First-principles data

Formula; Space group; Method; Result
MnIrS3; R-3; r²SCAN; "Mn atomic magnetic moment μ(Mn) 3.89 μ_B; Ir atomic magnetic moment μ(Ir) -0.05 μ_B; S atomic magnetic moment μ(S) -0.04 μ_B"
Rb3EuV2O8; P-3m1; r²SCAN; Eu atomic magnetic moment μ(Eu) 5.94 μ_B
FePdPtZn; I-4m2; r²SCAN; "Fe atomic magnetic moment μ(Fe) 3.42 μ_B; Pd atomic magnetic moment μ(Pd) 0.24 μ_B; Pt atomic magnetic moment μ(Pt) 0.30 μ_B"
Ni2FeRhO6; R3; r2SCAN+U; "Fe atomic magnetic moment μ(Fe) 3.86 μ_B; Rh atomic magnetic moment μ(Rh) -0.52 μ_B"
Ce2ZrSe5; Pnma; r²SCAN; Ce atomic magnetic moment μ(Ce) 1.00 μ_B
Co3Ir; Pmmn; r²SCAN; Ir atomic magnetic moment μ(Ir) 0.84 μ_B
BiMnRuO6; P4_2nm; r2SCAN+U; "Bi atomic magnetic moment μ(Bi) 0.04 μ_B; Mn atomic magnetic moment μ(Mn) 3.36 μ_B; Ru atomic magnetic moment μ(Ru) -1.10 μ_B"
PuH2Cl8; P-1; r2SCAN+rVV10; Pu atomic magnetic moment μ(Pu) 2.76 μ_B
K2CuNiF6; P4/mmm; r2SCAN+U; "Cu atomic magnetic moment μ(Cu) -0.75 μ_B; Ni atomic magnetic moment μ(Ni) 1.75 μ_B"
K2PuS3; C2/m; r2SCAN+rVV10; Pu atomic magnetic moment μ(Pu) 4.05 μ_B
Au2MnIn; P2/m; r²SCAN; "Au atomic magnetic moment μ(Au) 0.04 μ_B; Mn atomic magnetic moment μ(Mn) 4.21 μ_B"
Zr2FeRh; P4/mmm; r²SCAN; "Zr atomic magnetic moment μ(Zr) -0.26 μ_B; Fe atomic magnetic moment μ(Fe) 1.79 μ_B; Rh atomic magnetic moment μ(Rh) 0.05 μ_B"
CuHgH2F8; P-1; r2SCAN+rVV10; Cu atomic magnetic moment μ(Cu) 0.15 μ_B
MnF5; Pbcm; r2SCAN+U+rVV10; Mn atomic magnetic moment μ(Mn) 1.81 μ_B
LaScZn3; Cmcm; r²SCAN; "La atomic magnetic moment μ(La) 0.10 μ_B; Sc atomic magnetic moment μ(Sc) 0.13 μ_B"
NaLiRuF6; C2/c; r²SCAN; Ru atomic magnetic moment μ(Ru) 1.18 μ_B
Zr6CrRu5; Immm; r²SCAN; Cr atomic magnetic moment μ(Cr) 2.65 μ_B
Sc6Si2C; Fm-3m; r²SCAN; "Sc atomic magnetic moment μ(Sc) 0.13 μ_B; C atomic magnetic moment μ(C) -0.06 μ_B"
LiEuGaF6; P-31c; r²SCAN; Eu atomic magnetic moment μ(Eu) 6.78 μ_B
NaTl2TiBr6; P-1; r2SCAN+U+rVV10; Ti atomic magnetic moment μ(Ti) 0.88 μ_B
Mn4O7F; P1; r2SCAN+U; F atomic magnetic moment μ(F) 0.04 μ_B
YMnNi4; Cmmm; r²SCAN; "Y atomic magnetic moment μ(Y) -0.13 μ_B; Mn atomic magnetic moment μ(Mn) 3.50 μ_B"
Zr3NbCo8; R3m; r²SCAN; Nb atomic magnetic moment μ(Nb) 0.15 μ_B
Ca2AgCuF8; P-1; r²SCAN; "Ag atomic magnetic moment μ(Ag) 0.58 μ_B; Cu atomic magnetic moment μ(Cu) -0.76 μ_B"
Ag2BiCuF8; P-1; r2SCAN+U; "Ag atomic magnetic moment μ(Ag) -0.32 μ_B; Cu atomic magnetic moment μ(Cu) 0.77 μ_B"
TiVH4; P4/mmm; r²SCAN; "Ti atomic magnetic moment μ(Ti) -0.07 μ_B; V atomic magnetic moment μ(V) 1.34 μ_B"
Na3NpCl6; R-3; r2SCAN+U; Np atomic magnetic moment μ(Np) 3.71 μ_B
hcp Pd; -; r²SCAN; Pd atomic magnetic moment μ(Pd) 0.44 μ_B
Cs3MoF6; I4/mmm; r2SCAN+U; Mo atomic magnetic moment μ(Mo) 1.72 μ_B
Li3CeSc2Se6; C2/m; r²SCAN; Ce atomic magnetic moment μ(Ce) 1.01 μ_B
Ba8PtP2; C2/m; r²SCAN; P atomic magnetic moment μ(P) 0.04 μ_B
BaSc2Bi2; I4/mmm; r2SCAN+rVV10; "Ba atomic magnetic moment μ(Ba) 0.06 μ_B; Sc atomic magnetic moment μ(Sc) 0.55 μ_B; Bi atomic magnetic moment μ(Bi) -0.05 μ_B"